DFT results

Within r2SCAN with HSE06 band edges, a substitutional Se impurity at the P site (Se_P) in Sr3P14 (P2_1/c) (crystallographic site 4e, x/a = 0.43, y/b = 0.55, z/c = 0.82) (remark: further charges may be stable) is found to have a number of unpaired spins in charge state +1 of 0.00, a number of unpaired spins in charge state 0 of 1 and a number of unpaired spins in charge state -1 of 0.00.
Within r2SCAN with HSE06 band edges, a substitutional Ru impurity at the Si site (Ru_Si) in zincblende Ge0.5Si0.5 (remark: further charges may be stable) is found to have a (0/−) charge transition level above the VBM of 0.96 eV and a (0/−) charge transition level below the CBM of 0.13 eV.
Heusler Fe2VGa was studied in DFT (r2SCAN), where its mean atomic volume equals 12.2 A^3/atom.
Within hybrid DFT (HSE06), the (10-1) ordered SnSe1.5S0.5 surface (P-1) (outermost layer Se (out of Sn2Se3), subsurface S, Sn2Se2 (out of Sn2Se3) and Sn2Se3, from the bulk band edges) is found to have an E_vac − E_VBM of 6.93 eV.